HSE06 run on Br₆CoCu₄F (Cm, No. 8) finished: calculated gap of one spin = 2.70 eV
r²SCAN + SOC run on CaH₆N₃Rb (C2/c, No. 15) finished: valence spin splitting = 0.00 meV, valence spin splitting coefficient α = 0.00 eV Å, conduction spin splitting = 0.00 meV, conduction spin splitting coefficient α = 0.00 eV Å